Computed values

According to harmonic transition-state theory on optB88-vdW//rev-vdW-DF2, the elementary step CH3C(C)O* + * → CH3CO* + C* on Ru(0001) (remark: the same calculation in rev-vdW-DF2 missed its lab check on barriers) has a log10(k_f/s⁻¹) at 200 °C of 7.5, a log10(k_f/s⁻¹) at 300 °C of 8.4, a log10(k_f/s⁻¹) at 400 °C of 9.1 and a base-10 logarithm of the per-site reverse rate constant in s⁻¹ at 300 °C and unit coverages of 6.6.
At the harmonic transition-state theory on r2SCAN+rVV10//rev-vdW-DF2 level, CH2CH* → C2H2* + H* on Mo(111) (remark: the same calculation in rev-vdW-DF2 missed its lab check on barriers) shows a log10(k_f/s⁻¹) at 200 °C of 12.5, a log10(k_f/s⁻¹) at 300 °C of 12.6, a log10(k_f/s⁻¹) at 400 °C of 12.6 and a base-10 logarithm of the per-site reverse rate constant in s⁻¹ at 300 °C and unit coverages of 3.1.
At the harmonic transition-state theory on r2SCAN+rVV10//rev-vdW-DF2 level, RhO* dissociation to Rh* and O* on the Rh(211) surface (remark: the same calculation in rev-vdW-DF2 missed its lab check on barriers; the slab's lower magnetic state isn't used) shows a log10(k_f/s⁻¹) at 200 °C of 5.6, a log10(k_f/s⁻¹) at 300 °C of 6.9, a log10(k_f/s⁻¹) at 400 °C of 7.8 and a base-10 logarithm of the per-site reverse rate constant in s⁻¹ at 300 °C and unit coverages of 8.4.